Simulation summary

Compound; Symmetry; System; Functional; Remark; ²⁹Si principal hyperfine coupling constant (smallest in magnitude) [MHz]; ²⁹Si principal hyperfine coupling constant (intermediate in magnitude) [MHz]; Largest-magnitude principal value of the ²⁹Si hyperfine tensor [MHz]
diamond cubic elemental silicon; Fd-3m; Sn-Fe pair (Sn_Si–Feᵢ), charge +1, spin 3/2, about C2v symmetry, nucleus: Si with 4 Si at 2.35 to 2.36 Å, 4.77 Å from the atom with the most spin, mean of 2 alike; HSE06; the isotropic part lacks core polarization; 2.54; 2.72; 2.79
4H-carborundum; P6₃mc; O-P pair (O_C–P_Si), 4H polytype, charge +2, spin 1/2, on the hexagonal site of C and the quasi-cubic site of Si, about Cs symmetry, nucleus: Si with 4 C at 1.87 to 1.91 Å, 2.91 Å from the atom with the most spin; HSE06; the isotropic part lacks core polarization; -29.1; -29.9; -41.6